DFT results

compound  space group  functional  remark  E_mix (ref. CaPt3Al2 and CaPd3Al2, both P6/mmm) [meV per atom]
Ca2Pd3Pt3Al4  Cmmm  LDA  doubtful: the cell and its end members may not have kept one structure  -9.661